DFT results

Q: What does transition-state theory on ωB97M-V//r2SCAN+rVV10 give for (2,4-dimethylpentadienyl)(ethylcyclopentadienyl)ruthenium adsorbed on a full inhibitor layer of acetic acid (bound by AcOH + OH* → C2H3O2* + H2O; 3.4 per nm²) on amorphous SiO2 surface bearing 4.1 OH groups per nm² (in-plane cell area 1.45 nm²) (remark: not checked against measurements; crowded by its periodic images; one patch of a glass that a learned potential made; the slab has a lower form; with estimated vibrations)?
A: The Ea(molecular desorption, 250 °C) in the Arrhenius rate law is 0.76 eV, the log10 of the rate coefficient for molecular desorption in s⁻¹ at 150 °C is 9.9, the log10 of the rate coefficient for molecular desorption in s⁻¹ at 250 °C is 11.6 and the log10 of the rate coefficient for molecular desorption in s⁻¹ at 350 °C is 12.8.